DFT results

At the DFT (PBEsol) level, Ca8Zn6CdGa in Cmmm, #65 shows a volume of 24 Å3/atom. According to r2SCAN meta-GGA, MoCo7 in Pmmm has a volume of 12 Å3/atom.